DD-RSH-CAM gives Ta at an interstitial site in 1T-HfS<sub>2</sub> (remark: this charge state isn't settled) a distance from the Ta atom to its nearest neighbour, S (charge +5) of 2.44 Å, a distance from the Ta atom to its nearest neighbour, S (charge +4) of 2.45 Å, a distance from the Ta atom to its nearest neighbour, S (charge +3) of 2.49 Å, a distance from the Ta atom to its nearest neighbour, S (charge +2) of 2.52 Å, a distance from the Ta atom to its nearest neighbour, S (charge +1) of 2.52 Å and a distance from the Ta atom to its nearest neighbour, S (charge 0) of 2.52 Å.

r²SCAN predicts that Ta on Cd's site in zinc-blende CdS (F-43m) has a distance from the Ta atom to its nearest neighbour, S (charge +1) of 2.42 Å and a displacement of the Ta atom from the lattice site (charge +1) of 0.02 Å.